DFT results

At the r2SCAN meta-GGA level, Pd_Rh at the (110) APB in rhodium aluminide [Pm-3m] (with a shift of 1/2[1-11], after sliding sideways from the ideal structure) shows a Bader charge on Pd at the site closest to the fault plane of -1.65 e, a shortest interatomic distance from Pd at the site adjacent to the fault plane (closest site) of 2.567 Å, a palladium Bader net charge away from the fault (bulk-like site) of -1.70 e, a nearest-neighbor distance of Pd far from the fault of 2.609 Å and a ΔV_rel at a site remote from the fault plane of 2.0 Å³.
At the DFT (PBEsol) level, Mg/Ta co-doped tetragonal ZrO2 (P42/nmc) with 3.12% Mg and 6.25% Ta on the cation sites (stress-free, one quasi-random Zr29Ta2MgO64 cell) (remark: the same calculation in r2SCAN+rVV10 missed its lab check; functionals disagree widely) shows a mean static relative permittivity at constant strain of 66.0, a lowest principal static dielectric constant at constant strain of 20.3, an intermediate principal value of the clamped static dielectric tensor of 76.8 and a largest principal static dielectric constant at fixed strain of 101.0.
According to r²SCAN+rVV10 with HSE06 band edges, S(As) in In3AlAs4 [P-43m] (an ordered alloy, in the growth that favours it most, with chemical potentials relative to the elements of -1.77 eV for S and -0.72 eV for As) (remark: not checked against measurements) has a formation energy (charge +1, Fermi level at VBM) of -0.24 eV and a formation energy ΔE_f with the Fermi level at the center of the bandgap of 0.28 eV.
According to optB88-vdW//rev-vdW-DF2, Nb2Al [P42/mnm] (remark: not checked against measurements) has a Gibbs free energy of formation at 200 °C (harmonic approximation) of -0.253 eV/atom, a Gibbs free energy of formation at 300 °C (harmonic approximation) of -0.248 eV/atom and a Gibbs free energy of formation at 400 °C (harmonic approximation) of -0.242 eV/atom.